Simulation summary

B2GP-PLYP-D3(BJ)//ωB97X-D3(BJ) predicts that the gas-phase dissociative electron attachment e⁻ + iBu → C3H6 + CH3⁻ (parent molecule: isobutyl radical) (remark: not checked against measurements) has a thermochemical threshold energy at 0 K of 0.92 eV.

transition-state theory on r2SCAN+rVV10 predicts that Mo(CO)6 adsorbed on a full inhibitor layer of butyltrihydroxysilane (bound by Si(nBu)(OH)3 → SiC4H11O3* + ½ H2; 5.4 per nm²), less one molecule per cell, on clean (110) facet of W (1.48 nm² cell) (remark: not checked against measurements; the reference layer relaxed to a lower form; with estimated vibrations) has a Arrhenius activation energy of molecular desorption (250 °C) of 0.48 eV, a log10 of the prefactor of molecular desorption in s⁻¹ (250 °C) of 16.4, a log10 of the rate constant of molecular desorption in s⁻¹ (150 °C) of 10.7, a log10 of the rate constant of molecular desorption in s⁻¹ (250 °C) of 11.8 and a log10 of the rate constant of molecular desorption in s⁻¹ (350 °C) of 12.5.

r2SCAN+rVV10 predicts that α-cristobalite SiO2(101) (4.9 single silanols nm⁻²) following replacement of 3.7 OH nm⁻² by Cl (1.63 nm² cell) has a shift of the vacuum level from the unmodified surface (against the potential deep in the slab) of 0.52 eV.

scalar-relativistic CCSD(T) gives an isolated pair of neutral Li and Fe atoms (lowest electronic state found, head-on collision, by centre-of-mass energy) (remark: not checked against measurements) a distance of closest approach (at 1000 eV) of 0.2592 Å and a distance of closest approach (at 3000 eV) of 0.1491 Å.

rev-vdW-DF2//r2SCAN+rVV10 predicts that originally adsorbate-free NiSi(010) (space group setting Pnma, shortest cell edge b) after an uptake of 3.5 H atoms/nm² (1.13 nm² cell) (remark: the starting surface has a lower form) has a work function of 5.00 eV and a change in work function from the unmodified surface of 0.13 eV.

harmonic transition-state theory on RPBE//rev-vdW-DF2 predicts that the decomposition of surface-bound SiH2I2 to surface-bound SiHI2 and hydrogen adatom on Mo(111) (remark: the path may rise further; it probably has a faster way to split; only an estimate, as no saddle converged) has a log10 of the forward rate constant in s⁻¹ (200 °C) of 11.0, a log10 of the forward rate constant in s⁻¹ (300 °C) of 11.3, a log10 of the forward rate constant in s⁻¹ (400 °C) of 11.5, a log10 of the backward rate constant in s⁻¹ (300 °C, per site at unit coverages) of -7.9 and a log10 of the reaction probability per collision from the gas (300 °C) of -3.3.

RPBE//r2SCAN+rVV10 predicts that the etch step CH3Cl(g) → CH3 (on 1 Pd) + Cl (on 3 Pd) (CH3Cl breaking its C-Cl bond) on (111)-oriented palladium with a clean surface (1.05 nm² cell) (remark: not checked against measurements; its electronic state is in doubt) has an activation barrier (from the adsorbed state) of 1.04 eV, a transition-state energy (relative to the separated reactants) of 1.20 eV, a reverse barrier of 1.49 eV and an overall barrier (largest rise from any state to a later one) of 1.20 eV.

PBEsol ΔSCF on HSE06 geometries predicts that a Si atom (bonded to 1 N at 1.77 Å and 3 Si at 2.35 to 2.41 Å; 0.6 Å into the Si from the interface) in a stack of Si3N4 on Si(111) (remark: atoms' shifts narrowly missed their lab check; one small model of the interface; the frozen core made Si's shifts 12% too large in test molecules) has a core-level Si 2p binding-energy shift (relative to the mean line inside the Si) of 0.67 eV, an initial-state part of the Si 2p shift (relative to the mean line inside the Si) of 0.44 eV and a final-state (screening) part of the Si 2p shift (relative to the mean line inside the Si) of 0.23 eV.

ωB97M-V//ωB97X-D3(BJ) predicts that the gas-phase dissociative electron attachment e⁻ + FeCl2(CO)4 → FeCl2(CO)3⁻ + CO (remark: not checked against measurements) has a thermochemical threshold energy at 0 K of -1.93 eV.

rev-vdW-DF2 predicts that C2H4 adsorbed on the Ni (111) facet (remark: this method missed its lab check on binding energies) has a harmonic free energy of adsorption at 10 Pa (200 °C) of 0.08 eV, a harmonic free energy of adsorption at 10 Pa (300 °C) of 0.32 eV and a harmonic free energy of adsorption at 10 Pa (400 °C) of 0.57 eV.

PBEsol ΔSCF on r2SCAN+rVV10 geometries gives an F atom (in CF; bonded to C) of reacted CF2 (split into CF (on Al and O) and F (on Al)) on clean α-Al2O3(0001) surface (coverage 0.73 per nm²) (remark: its lab check passed, but had no case like this; other products may be lower) a core-level F 1s binding energy (from the vacuum level of the adsorbate-free surface, calibrated to one measured line) of 692.63 eV.

HSE06 + Boltzmann transport with a constant mean free path predicts that Rh8Ca3B6 (Fmmm, orthorhombic) (r2SCAN structure, axes a < b < c) (remark: the same calculation in r2SCAN missed its lab check) has an apparent carrier density from the size of the mean Hall coefficient at 295 K of 1.75 ×10²² cm⁻³ and a Hall mobility at 295 K per nm of mean free path of 1.42 cm²/(V s).